First-principles data

compound; space group; system; method; result
HfCoNi2Si4; Pm; ε_[100] = +2%, uniaxial; DFT-PBEsol; "lattice constant a 5.356 Å; lattice constant b 3.643 Å; lattice constant c 5.412 Å; density 7.512 g/cm³; mean distance to the nearest neighbour 2.322 Å; shortest distance from Co to its first shell of neighbours 2.192 Å"
Ca7MnRh2O12; R32; -; PBE+U; "lattice constant a 9.314 Å; lattice constant c 11.10 Å"